* CsNdZnSe$_{3}$ in No. 63: r²SCAN+rVV10 electric field gradient (EFG) V$_{zz}$ at cesium nuclei 4.02 ×10²¹ V/m², EFG asymmetry parameter η at the Cs site 0.68, Cs quadrupolar coupling magnitude 0.334 MHz, highest Cs NQR frequency 0.068 MHz, electric field gradient (EFG) V$_{zz}$ at zinc nuclei -4.22 ×10²¹ V/m², EFG asymmetry parameter η at the Zn site 0.20
* La$_{2}$IrAgC in No. 123: DFT-r2SCAN electric field gradient (EFG) V$_{zz}$ at carbon nuclei -3.90 ×10²¹ V/m², EFG asymmetry parameter η at the C site 0.00
* CuMnTe$_{3}$ in No. 2: DFT-r2SCAN electric field gradient (EFG) V$_{zz}$ at copper nuclei -2.22 ×10²¹ V/m², EFG asymmetry parameter η at the Cu site 0.37, Cu quadrupolar coupling magnitude 11.8 MHz, highest Cu NQR frequency 6.03 MHz, electric field gradient (EFG) V$_{zz}$ at manganese nuclei -1.17 ×10²¹ V/m², EFG asymmetry parameter η at the Mn site 0.61
* MgGe4V8O16F8 in P1: r²SCAN+U electric field gradient (EFG) V$_{zz}$ at magnesium nuclei 1.29 ×10²¹ V/m², EFG asymmetry parameter η at the Mg site 0.46, Mg quadrupolar coupling magnitude 6.19 MHz, highest Mg NQR frequency 1.79 MHz
* Ti$_{3}$Nb$_{2}$Rh$_{2}$ in No. 139: DFT-r2SCAN electric field gradient (EFG) V$_{zz}$ at niobium nuclei 5.77 ×10²¹ V/m², EFG asymmetry parameter η at the Nb site 0.00, Nb quadrupolar coupling magnitude 44.7 MHz, highest Nb NQR frequency 7.44 MHz, electric field gradient (EFG) V$_{zz}$ at rhodium nuclei -6.81 ×10²¹ V/m², EFG asymmetry parameter η at the Rh site 0.00
* MgIrZnSi in No. 164: DFT-r2SCAN electric field gradient (EFG) V$_{zz}$ at magnesium nuclei -0.03 ×10²¹ V/m², electric field gradient (EFG) V$_{zz}$ at zinc nuclei -3.27 ×10²¹ V/m², EFG asymmetry parameter η at the Zn site 0.00, Zn quadrupolar coupling magnitude 9.63 MHz, highest Zn NQR frequency 2.89 MHz, electric field gradient (EFG) V$_{zz}$ at silicon nuclei 7.64 ×10²¹ V/m²
* Pd$_{8}$Au$_{2}$In in No. 12: DFT-r2SCAN electric field gradient (EFG) V$_{zz}$ at indium nuclei -1.06 ×10²¹ V/m², EFG asymmetry parameter η at the In site 0.05, In quadrupolar coupling magnitude 19.7 MHz, highest In NQR frequency 3.29 MHz
* Cs$_{2}$MgZnAs$_{2}$ in No. 72: r²SCAN+rVV10 electric field gradient (EFG) V$_{zz}$ at arsenic nuclei -5.24 ×10²¹ V/m², EFG asymmetry parameter η at the As site 0.51, As quadrupolar coupling magnitude 39.4 MHz, highest As NQR frequency 20.5 MHz
* AuPO4 in I-4: DFT-r2SCAN electric field gradient (EFG) V$_{zz}$ at phosphorus nuclei 0.29 ×10²¹ V/m², EFG asymmetry parameter η at the P site 0.00, electric field gradient (EFG) V$_{zz}$ at oxygen nuclei 13.5 ×10²¹ V/m², EFG asymmetry parameter η at the O site 0.73, O quadrupolar coupling magnitude 8.36 MHz, highest O NQR frequency 2.31 MHz
* ScAu in No. 62: DFT-r2SCAN electric field gradient (EFG) V$_{zz}$ at scandium nuclei 2.43 ×10²¹ V/m², EFG asymmetry parameter η at the Sc site 0.73, Sc quadrupolar coupling magnitude 12.9 MHz, highest Sc NQR frequency 2.61 MHz
* Ni$_{6}$Pt$_{12}$Cu in No. 148: DFT-r2SCAN electric field gradient (EFG) V$_{zz}$ at nickel nuclei -3.51 ×10²¹ V/m², EFG asymmetry parameter η at the Ni site 0.33, Ni quadrupolar coupling magnitude 13.8 MHz, highest Ni NQR frequency 7.00 MHz, electric field gradient (EFG) V$_{zz}$ at copper nuclei -0.85 ×10²¹ V/m², EFG asymmetry parameter η at the Cu site 0.00
* Na$_{2}$Ta$_{2}$SeS$_{3}$ in No. 156: DFT-r2SCAN electric field gradient (EFG) V$_{zz}$ at selenium nuclei 0.66 ×10²¹ V/m², EFG asymmetry parameter η at the Se site 0.00
* RaAsF in Cmcm: r²SCAN+rVV10 electric field gradient (EFG) V$_{zz}$ at fluorine nuclei 0.23 ×10²¹ V/m², EFG asymmetry parameter η at the F site 1
* CePtSi in No. 109: DFT-r2SCAN electric field gradient (EFG) V$_{zz}$ at silicon nuclei 1.63 ×10²¹ V/m², EFG asymmetry parameter η at the Si site 0.23
* RaSc2(SeO3)4 in P-1: DFT-r2SCAN electric field gradient (EFG) V$_{zz}$ at radium nuclei -19.3 ×10²¹ V/m², EFG asymmetry parameter η at the Ra site 0.81
* TlMgVBr$_{6}$ in No. 5: r²SCAN+U+rVV10 electric field gradient (EFG) V$_{zz}$ at vanadium nuclei 6.29 ×10²¹ V/m², EFG asymmetry parameter η at the V site 0.90, V quadrupolar coupling magnitude 7.91 MHz, highest V NQR frequency 1.55 MHz